Calculated properties

r²SCAN on HSE06 geometries run on Si2N2O (disilicon dinitride oxide) (space group Cmc21, #36), Al–vacancy defect pair (Al_Si–v_N), charge +1, spin 1/2, about C1 symmetry, nucleus: N with 3 Si at 1.69 to 1.75 Å, 3.23 Å from the atom with the most spin (remark: this charge is never the stable one; not fully relaxed) finished: quadrupole coupling eQVzz/h of ¹⁴N = -1.69 MHz, net spin on the atom (in its Voronoi cell) = 0.088 electrons
PBEsol run on HfO2:Be (Pca2₁, 3.12% cation-site substitution, 1.56% of O sites vacant for charge balance), (111) film, 0% biaxial strain, Hf31BeO63 SQS cell, single domain, axis 1 = long axis, axis 3 ∥ P (fluorite reference) (remark: not checked against measurements) finished: piezoelectric constant e33 = -1.68 C/m², piezoelectric constant e31 = -1.53 C/m², piezoelectric constant e32 = -1.48 C/m², piezoelectric constant e15 = -0.17 C/m², piezoelectric constant e24 = 0.59 C/m²
ωB97M-V//ωB97X-D3(BJ) run on gas-phase dissociation SiMeF⁺ → SiMe + F⁺ (remark: not checked against measurements) finished: dissociation energy at 0 K = 15.02 eV
rev-vdW-DF2 run on CsCl-type RuAl(110) / one sheet of h-BN / CsCl-type RuAl(110) junction, stack given bottom to top, 5:12:5 coincidence cells, strain up to 1.4%, sequential in-plane rotations 5° then 5° of the close-packed rows relative to the layer below, sheet referenced to its zigzag rows (remark: the same calculation in r2SCAN missed its lab check; an idealized interface; a layer is distorted or partly rebuilt) finished: work of adhesion (between the h-BN and the upper RuAl) = 0.78 J/m²
r²SCAN-D4//ωB97X-D3(BJ) run on gaseous Ta(O)H(OiPr)2, name: hydridodiisopropoxooxotantalum (remark: not checked against measurements) finished: vertical ionization energy = 9.52 eV, adiabatic ionization energy (the cation is rearranged) = 7.26 eV
B2GP-PLYP-D3(BJ)//ωB97X-D3(BJ) run on gas-phase dissociation Hf(NEt2)3 → Hf(NEt2)2 + NEt2 (remark: not checked against measurements) finished: bond dissociation energy at 0 K = 3.97 eV
rev-vdW-DF2 with spin-orbit coupling run on AbBcA BaCcB-stacked α-In2Se3 bilayer with the fourfold-coordinated sides facing outward, compressive normal stress of 4 GPa across the layers, letters run bottom to top, capital letters denote anions (remark: not checked against measurements; a layer's own planes slip at some shifts, so it may keep its form only by symmetry) finished: mean electrostatic potential at the upper layer's atoms minus the lower's = 64.1 mV
transition-state theory on optB88-vdW//r²SCAN+rVV10 run on bare TiN(100), reaction Ru(chd)(CO)3 → C9H7O3Ru* + H* (by C-H scission, on the surface's metal atoms; Ru(chd)(CO)3 = tricarbonyl(1,3-cyclohexadiene)ruthenium) at a full inhibitor layer of butylphosphonic acid (bound by BuPO3H2 → PC4H10O3* + ½ H2; 5.6 per nm²), less one molecule per cell,, 1.78 nm² cell, gas at 10 Pa (remark: not checked against measurements; from a constrained structure, not a true saddle; with estimated vibrations) finished: Arrhenius activation energy of the reaction from the adsorbed state (250 °C) = 3.62 eV, log10 of the rate constant of the reaction from the adsorbed state in s⁻¹ (250 °C) = -22.5, log10 of the reaction probability per collision (250 °C) = -34.3
LDA run on Al+Ta co-substituted Hf0.5Zr0.5O2 with the tetragonal P42/nmc structure (cation-site fractions: 12.5% Al, 12.5% Ta), fully relaxed, single Hf12Zr12Al4Ta4O64 SQS (remark: not checked against measurements; the tetragonal cell is distorted, and is tetragonal only on average) finished: mean optical permittivity = 5.20
rev-vdW-DF2 run on Sn in place of one Ni atom 0.7 Å below the Ni-terminated δ-Ni2Si(100) surface, axes b < a < c, Sn relaxes off the site (remark: this method missed its lab check on pure metals; the clean slab may be magnetic) finished: substitution energy (Sn taken from solid α-Sn, Ni returned to ferromagnetic solid Ni) = -0.08 eV
r²SCAN on HSE06 geometries run on monoclinic HfO2 (space group P21/c), Al on Hf's site next to N on O's site, charge +1, spin 1/2, on the O site with 3 Hf at a mean 2.08 Å, about C1 symmetry, nucleus: N with 1 O at 1.37 Å, 1 Al at 1.88 Å and 1 Hf at 2.14 Å, part of the defect and with the most spin (remark: this charge is never the stable one) finished: quadrupole coupling eQVzz/h of ¹⁴N = -6.06 MHz, net spin on the atom (in its Voronoi cell) = 0.742 electrons
RPA@PBEsol//r²SCAN+rVV10 run on NH3 on an otherwise clean W(110) surface, adsorbed as the whole molecule, 0.88 per square nanometre (remark: not checked against measurements) finished: adsorption energy (negative if bound) = -1.17 eV